Q: What does ωB97X-D3(BJ) give for the homogeneous gas-phase protolytic reaction between Co(CH2CHCH2)(CO)3 and HCl producing CoCl(CO)3 and CH3CHCH2?
A: The S(products) − S(reactants) at 298 K and 1 bar is 73.0 J/(mol K) and the zero-point vibrational energy contribution to the heat of reaction is -0.3 kJ mol⁻¹.

Task: estimate the ωB97X-D3(BJ) result for the gas-phase protolysis WF6 + (CH3)3CNH2 → W((CH3)3CNH)F5 + HF.
Answer: S(products) − S(reactants) at 298 K and 1 bar -11.9 J/(mol K) and zero-point vibrational energy contribution to the heat of reaction -8.2 kJ mol⁻¹

Q: What does ωB97X-D3(BJ) give for the gas-phase ligand-exchange reaction NbBr5 + Al(C2H5)3 → Nb(C2H5)Br4 + Al(C2H5)2Br?
A: The S(products) − S(reactants) at 298 K and 1 bar is 8.0 J/(mol K) and the zero-point vibrational energy contribution to the heat of reaction is 4.4 kJ mol⁻¹.

Task: estimate the ωB97X-D3(BJ) result for the gas-phase ligand-exchange reaction SiF4 + Si2H6 → SiHF3 + SiH3SiH2F.
Answer: S(products) − S(reactants) at 298 K and 1 bar 30.9 J/(mol K) and zero-point vibrational energy contribution to the heat of reaction 2.2 kJ mol⁻¹

Q: What does ωB97X-D3(BJ) give for the gas-phase oxygen atom transfer reaction WOCl4 + CO → WCl4 + CO2?
A: The S(products) − S(reactants) at 298 K and 1 bar is 12.1 J/(mol K) and the zero-point vibrational energy contribution to the heat of reaction is 6.2 kJ mol⁻¹.

Task: estimate the ωB97X-D3(BJ) result for the gas-phase protolysis Ru(C2H5)Cp(CO)2 + HCl → Ru(C2H5)Cl(CO)2 + CpH.
Answer: S(products) − S(reactants) at 298 K and 1 bar 43.4 J/(mol K) and zero-point vibrational energy contribution to the heat of reaction 5.3 kJ mol⁻¹

Q: What does ωB97X-D3(BJ) give for the gas-phase insertion Ga(CH3)3 + SiCl2 → Ga(SiCl2CH3)(CH3)2?
A: The S(products) − S(reactants) at 298 K and 1 bar is -152.1 J/(mol K) and the zero-point vibrational energy contribution to the heat of reaction is 8.7 kJ mol⁻¹.

Task: estimate the ωB97X-D3(BJ) result for the gas-phase reaction Hf(N(CH3)2)4 + Si(OH)(NH2)3 → Hf(OSi(NH2)3)(N(CH3)2)3 + HN(CH3)2 (second reactant: a molecular model of a silanol on nitride; surface modeled: silicon nitride) (remark: the new group bends back onto the metal, which a surface may not allow).
Answer: S(products) − S(reactants) at 298 K and 1 bar -31.0 J/(mol K) and zero-point vibrational energy contribution to the heat of reaction 8.4 kJ mol⁻¹

Q: What does ωB97X-D3(BJ) give for the gas-phase ligand-exchange reaction Ta(CH3)3Cl2 + AlH3 → TaH(CH3)2Cl2 + AlH2(CH3)?
A: The S(products) − S(reactants) at 298 K and 1 bar is 32.3 J/(mol K) and the zero-point vibrational energy contribution to the heat of reaction is 3.7 kJ mol⁻¹.

Task: estimate the ωB97X-D3(BJ) result for the gas-phase silylation Al(CH3CH(CH3)O)(CH3)2 + SiH4 → Al(SiH3)(CH3)2 + CH3CH(CH3)OH.
Answer: S(products) − S(reactants) at 298 K and 1 bar 38.1 J/(mol K) and zero-point vibrational energy contribution to the heat of reaction 5.6 kJ mol⁻¹

Q: What does ωB97X-D3(BJ) give for the gas-phase ligand exchange Cu(dmap)2 + AlH3 → CuH(dmap) + AlH2(dmap) (dmap: 1-dimethylamino-2-propoxide)?
A: The S(products) − S(reactants) at 298 K and 1 bar is 40.5 J/(mol K) and the zero-point vibrational energy contribution to the heat of reaction is 8.7 kJ mol⁻¹.

Q: What does ωB97X-D3(BJ) give for the reaction HfCl4(g) + Si2H6(g) → Hf(SiH3)Cl3(g) + SiH3Cl(g)?
A: The S(products) − S(reactants) at 298 K and 1 bar is 18.7 J/(mol K) and the zero-point vibrational energy contribution to the heat of reaction is 0.1 kJ mol⁻¹.